Computed values

formula	space group	system	functional	remark	result
tetragonal CaWSe4	I4_1/a	-	WC	doubtful: it includes the strain energy of another functional's geometry	heat of formation -0.6 eV atom⁻¹
CsY2TlS4	P-6m2	-	DFT-r2SCAN	without LO-TO splitting	highest-frequency Γ mode without LO–TO splitting 310 1/cm
trigonal RbAgPbF6	P312	-	BEEF-vdW	-	V/N 22 Å^3/atom
AlNbO4	Cmmm	+3% uniaxial strain along [100]	DFT-PBEsol	-	strain energy Es 15.33 meV per atom; applied uniaxial stress (σ > 0 for tension) 15.94 GPa
tetragonal AgCuHgGeSe4	I-4	-	DFT-r2SCAN	-	V/N 25 Å^3/atom
orthorhombic Sc3Ru2Cu	Cmmm	-	rev-vdW-DF2	-	mean density of states in a window of roughly ±0.2 eV centred on EF 0.454 states/eV per atom
Na2PtI6	R-3	-1.5% uniaxial strain along [11-20]	HSE06+D3(BJ)	without LO-TO splitting	highest-frequency Γ mode without LO–TO splitting 191 1/cm
monoclinic PtCuAl2	Cm	-	SevenNet-0 (machine-learned potential)	-	V/N 14 Å^3/atom